Simulation summary

Q: What does DFT (r2SCAN) give for CsNbCl6 in R-3m?
A: The CBM effective mass is 1.23 m_e.

Task: estimate the DFT-LDA result for TiCdTeO<sub>6</sub> in P312, No. 149.
Answer: CBM effective mass 0.47 m_e

Task: estimate the DFT-LDA result for Ga<sub>4</sub>CaP<sub>4</sub>S in R3m, No. 160.
Answer: CBM effective mass 0.11 m_e

Task: estimate the r2SCAN+D4 result for KGaPH in P3m1.
Answer: CBM effective mass 0.17 m_e

Task: estimate the DFT (PBEsol) result for RbSr<sub>2</sub>NaCl<sub>6</sub> in R3, No. 146.
Answer: CBM effective mass 0.43 m_e

Task: estimate the DFT (r2SCAN) result for CaAl<sub>2</sub>O<sub>4</sub> (calcium monoaluminate) in P6<sub>3</sub>22, No. 182.
Answer: CBM effective mass 0.46 m_e

Task: estimate the LMBJ result for AlGaScN<sub>3</sub> in Imm2, No. 44.
Answer: CBM effective mass 0.63 m_e

Q: What does r2SCAN+SOC give for Rb2KAt3 in P-3m1?
A: The CBM effective mass is 0.27 m_e.